compound	space group	case	method	remark	result
triclinic NiAsO2	P1, No. 1	neutral O vacancy (site 2 of 4), 32-atom host supercell, chemical potentials taken from the elemental phases	r2SCAN meta-GGA	not the ground state	E_f 2.39 eV
trigonal LiLuTe2 (11-20)	P-3m1, No. 164	film 8.4 angstroms in thickness	TASK	-	electron affinity 2.84 eV
tetragonal Cs3MnI5	I4/mcm, No. 140	neutral Cs interstitial, 36-atom supercell	r2SCAN+rVV10	-	net μ_spin per cell 19 Bohr magnetons; maximum atom-resolved spin moment 4.435 Bohr magnetons
rhombohedral MoAl5	R-3c, No. 167	Ni incorporated on the Al sublattice (next to 9 Al and 3 Mo), 1 of 40 replaced	HSE06 hybrid DFT	-	DOS near EF (about ±0.4 eV) 0.147 states/eV per atom
Cu2SnS2Se	Cmc21	(110) surface, 17.3 Å film	r2SCAN+SOC	-	surface energy γ 0.44 J/m^2
cubic TiTaMoRh (110)	F-43m, No. 216	film 8.8 angstroms in thickness	optB88-vdW	-	DOS near EF (about ±0.2 eV) 0.705 states/eV per atom
monoclinic CsI4 (001)	P2_1/c, No. 14	film 10.2 angstroms in thickness	HSE06 hybrid DFT	-	electron affinity 3.39 eV
tetragonal Sc5Ir4In	P4/mmm, No. 123	-	HSE12	-	calculated energy band gap 0.00 eV
orthorhombic Cd2ZnS2Te (010)	Imm2, No. 44	film 6.3 angstroms in thickness	SG4	-	electron affinity 3.95 eV
monoclinic Rb3RhClF5	Cm, No. 8	-	HSE06 hybrid DFT	doubtful: the cell and its end members may not have kept one structure	energy relative to the composition-weighted average of Rb3RhCl6 and Rb3RhF6 in their P-3m1 forms 4.621 meV/atom
trigonal Na2MoF6	P-31m, No. 162	-	r2SCAN meta-GGA	-	DOS near EF (about ±0.4 eV) 0.463 states/eV per atom; DOS spin polarization near EF 100 %; maximum atom-resolved spin moment 1.754 Bohr magnetons
rhombohedral BaSrZnAl (11-20)	R3m, No. 160	film 8.9 angstroms in thickness	HSE12	-	E_vac − EF 2.81 eV
trigonal RaCa2Sb2	P-3m1, No. 164	-	PET-MAD-S 1.6 (machine-learned potential)	-	formation energy -1.23 eV per atom
Sc3Pd2Cu	P-3m1	-	GGA-PBEsol	-	softest optical mode frequency at q = 0 (negative if unstable) 61.49 cm^-1
trigonal Pd2AuTe6	P-31m, No. 162	-	r2SCAN meta-GGA	-	volume 25.3 Å³ per atom
monoclinic AlNbO4	C2/m	Hf substituting for Al, 1 in 6	HSE06 hybrid DFT	-	calculated largest eigenvalue gap in the neighborhood of the Fermi level 3.761 eV; calculated electronic gap between occupied and empty levels 1.300 eV; net μ_spin per cell 1 Bohr magnetons; maximum atom-resolved spin moment 0.409 Bohr magnetons
monoclinic K2HgCl4	C2/m, No. 12	-	SCAN+rVV10	-	calculated energy band gap 2.81 eV
monoclinic KSnF3	P2_1/m, No. 11	Na incorporated on the K sublattice, 1 of 6 replaced	r2SCAN meta-GGA	-	substitutional energy 0.41 eV
cubic PdAl2	Fm-3m, No. 225	Pt incorporated on the Al sublattice, 1 of 32 replaced	HSE06 hybrid DFT	doubtful	DOS near EF (about ±0.4 eV) 0.310 states/eV per atom
monoclinic AgS2	Cc, No. 9	As incorporated on the S sublattice (site 4 of 4), 1 of 24 replaced	r2SCAN meta-GGA	-	substitutional energy 1.18 eV
rhombohedral LaPtPdIn (11-20)	R3m, No. 160	film 6.9 angstroms in thickness	rev-vdW-DF2	doubtful: it includes the strain energy of another functional's geometry	surface energy γ 1.24 J/m^2
orthorhombic K2Ag2ZrS4	C222, No. 21	-	GGA-PBEsol	doubtful	harmonic average of the effective mass of holes over crystal directions 1.222 m_0
Ba3Mg4Zn4	I-42m	neutral Zn vacancy, 33-atom cell	r2SCAN meta-GGA	-	DOS near EF (about ±0.4 eV) 0.757 states/eV per atom
CdHg2Zn2Te5	I-4m2	-	GGA-PBEsol	-	formation energy -0.28 eV per atom